{"compound": "isolated Li atom on defective free-standing ML 1H-TaS2 (one V_S, upper S sublayer)", "system": "adsorption from the upper side, 47 sheet atoms per supercell", "method": "rev-vdW-DF2", "vacuum level on the atom's side minus Fermi level [eV]": 5.16}
{"compound": "amorphous indium gallium zinc oxide with an atomic ratio of In:Ga:Zn = 10:1:1", "system": "O atom (of a hydroxyl; neighbours Zn at 2.13 Å (which has 5 O), In at 2.20 Å (6 O), In at 2.28 Å (5 O); H at 1.003 Å; 1.0 Å from the defect) at interstitial H (charge +1; as a hydroxyl; nearest metals Zn at 2.4 Å, In at 2.6 Å, Ga at 2.6 Å, In at 2.7 Å and In at 2.8 Å), broadening width 1 eV, energies corrected to reproduce the experimental peak in ZnO", "method": "r2SCAN with half a core hole", "remark": "not checked against measurements; a learned potential made the glass", "cross section at the 1st of 3 maxima in the O K-edge NEXAFS spectrum [Mb]": 0.90, "oxygen K-edge photoabsorption cross section at peak 2 of 3 [Mb]": 1.30, "O K-edge absorption cross section at the 3rd of 3 peaks [Mb]": 1.45}
{"compound": "diamond (C)", "system": "Mg(C) center, charge -1, spin 1/2, about C3v symmetry, nucleus: Mg with 12 C at 1.83 to 2.57 Å, part of the defect, 1.88 Å from the atom with the most spin", "method": "HSE06", "remark": "the isotropic part lacks core polarization", "²⁵Mg isotropic hyperfine coupling constant [MHz]": 10.1, "anisotropic ²⁵Mg hyperfine coupling constant b (A∥ = a + 2b) [MHz]": -7.23}
{"compound": "cleavage of the Si–O bond by aqueous HF2⁻ in the Si(OSiH3)2(OH)-OH cluster model of SiO2", "system": "associative attack at 1 molar etchant, with 3 more water molecules included explicitly", "method": "LC-ωPBE-D3(BJ)/SMD//B3LYP-D4", "remark": "this method missed its lab check", "ΔG(separated reactants → reactant complex) at 25 °C [kJ mol⁻¹]": 15.4, "free energy of the Si–F bond-forming transition state TS1 relative to the isolated reactants at 25 °C [kJ mol⁻¹]": 58.3, "G(first intermediate, adduct) − G(separated reactants) at 25 °C [kJ mol⁻¹]": 36.8, "ΔG(TS2, 2 H transfers) vs. separated reactants at 25 °C [kJ mol⁻¹]": 46.2, "ΔG of the second intermediate vs. separated reactants (adduct, 25 °C) [kJ mol⁻¹]": 40.5, "relative free energy of the product complex (PC) at 25 °C, with the sum of the isolated reactants set to zero [kJ mol⁻¹]": 18.3}
{"compound": "ordered In0.125Al0.875N", "space_group": "Cm", "system": "Ti(Al) center, atomically ordered alloy, substitution at the 4b Wyckoff site, 4 neighbouring N atoms, average site–N distance 1.90 Å", "method": "r2SCAN", "Bader charge of the Ti atom in charge state +1 [e]": 2.06, "Bader charge of the Ti atom in charge state 0 [e]": 1.79}
{"compound": "formation of 2 OH* from H2O* and O* on the Ru(10-11) facet", "method": "harmonic transition-state theory on r2SCAN+rVV10//rev-vdW-DF2", "remark": "the same calculation in rev-vdW-DF2 missed its lab check on barriers", "log10 of the forward rate coefficient in s⁻¹ per surface site at 200 °C, for unit coverages of the reactants": 8.3, "log10 of the forward rate coefficient in s⁻¹ per surface site at 300 °C, for unit coverages of the reactants": 8.8, "log10 of the forward rate coefficient in s⁻¹ per surface site at 400 °C, for unit coverages of the reactants": 9.2, "base-10 logarithm of the per-site reverse rate constant in s⁻¹ at 300 °C and unit coverages": 6.5}
{"compound": "zinc-blende GaAs", "space_group": "F-43m", "system": "interstitial Si, charge +2, no free-carrier scattering, 1e20 defects/cm³", "method": "PBEsol (partly with r2SCAN force constants) + T-matrix and Boltzmann transport", "remark": "the same calculation in r2SCAN missed its lab check on dopants that give free carriers; the defect's scattering is probably a little low; from a small supercell, whose images affect the defect strongly", "lattice thermal conductivity κ_L at 300 K with the defect modeled as a massless force-constant perturbation [W/m-K]": 24.9}
{"compound": "Pca2₁ HfO2 with 3.12% Co on cation sites, compensated by vacancies on 1.56% of O sites", "system": "zero stress, one Hf31CoO63 SQS supercell, coherent switching, oxygen moving across the cation planes, Pbcm pathway", "method": "HSE06 on r2SCAN+rVV10 geometries", "theoretical electronic band gap (at the transition state) [eV]": 4.08}